We ran r2SCAN meta-GGA on monoclinic Pd₅Ge (C2/m, monoclinic) and found that its elastic constant (C11) is 249 GPa, its elastic constant (C12) is 144 GPa, its elastic constant (C13) is 129 GPa, its elastic constant (C22) is 219 GPa, its elastic constant (C23) is 152 GPa and its elastic constant (C33) is 221 GPa.
When monoclinic C₂₀H₁₂Ag₂O₄ (C2/c, monoclinic) is calculated with r²SCAN+rVV10, the elastic constant (C44) is 13.5 GPa, the elastic constant (C55) is 7.0 GPa, the elastic constant (C66) is 2.2 GPa, the elastic constant (C15) is 0.6 GPa, the elastic constant (C25) is 0.3 GPa and the elastic constant (C35) is -0.1 GPa.
We ran r2SCAN meta-GGA on CuPtWO6 (Pc) and found that its elastic constant (C11) is 243 GPa, its elastic constant (C12) is 188 GPa, its elastic constant (C13) is 162 GPa, its elastic constant (C22) is 243 GPa, its elastic constant (C23) is 161 GPa and its elastic constant (C33) is 388 GPa.
We ran r²SCAN+rVV10 on orthorhombic Bi₃AuBa₂ (Pmm2, orthorhombic) and found that its elastic constant (C44) is 3.4 GPa, its elastic constant (C55) is 9.3 GPa and its elastic constant (C66) is 18.2 GPa.
When orthorhombic Sn₂BaO₃ (Cmcm, orthorhombic) is calculated with r2SCAN meta-GGA, the elastic constant (C11) is 82.4 GPa, the elastic constant (C12) is 19.3 GPa, the elastic constant (C13) is 44.3 GPa, the elastic constant (C22) is 80.7 GPa, the elastic constant (C23) is 16.9 GPa and the elastic constant (C33) is 87.0 GPa.
We ran r2SCAN meta-GGA on orthorhombic InMg₂La₃ (Cmmm, orthorhombic) and found that its elastic constant (C11) is 81.0 GPa, its elastic constant (C12) is 4.5 GPa, its elastic constant (C13) is 33.1 GPa, its elastic constant (C22) is 73.6 GPa, its elastic constant (C23) is 31.7 GPa and its elastic constant (C33) is 52.2 GPa.
We ran r2SCAN meta-GGA on sillimanite (Al₂SiO₅) and found that its elastic constant (C44) is 76.9 GPa, its elastic constant (C55) is 85.7 GPa and its elastic constant (C66) is 119 GPa.
We ran r2SCAN meta-GGA on trigonal Ag₂PtY₃ (P3̄m1, trigonal) and found that its elastic constant (C11) is 132 GPa, its elastic constant (C12) is 70.3 GPa, its elastic constant (C13) is 62.2 GPa, its elastic constant (C33) is 132 GPa, its elastic constant (C44) is 34.0 GPa and its elastic constant (C14) is -0.1 GPa.
We ran r²SCAN+rVV10 on monoclinic HgAg₂SiSe₃S (Cm, monoclinic) and found that its elastic constant (C44) is 15.2 GPa, its elastic constant (C55) is 18.2 GPa, its elastic constant (C66) is 7.8 GPa, its elastic constant (C15) is 2.2 GPa, its elastic constant (C25) is 2.9 GPa and its elastic constant (C35) is 2.3 GPa.
We ran r²SCAN+U on La2MgCrO6 (P-1) and found that its elastic constant (C45) is 19.9 GPa, its elastic constant (C46) is 1.8 GPa and its elastic constant (C56) is -0.2 GPa.
When monoclinic MoTaCrO₆ (C2/c, monoclinic) is calculated with r²SCAN+U, the elastic constant (C44) is 69.1 GPa, the elastic constant (C55) is 119 GPa, the elastic constant (C66) is 101 GPa, the elastic constant (C15) is 19.0 GPa, the elastic constant (C25) is -10.1 GPa and the elastic constant (C35) is 6.7 GPa.
We ran r²SCAN+rVV10 on bcc Sb and found that its elastic constant (C11) is 97.4 GPa, its elastic constant (C12) is 52.1 GPa and its elastic constant (C44) is 20.9 GPa.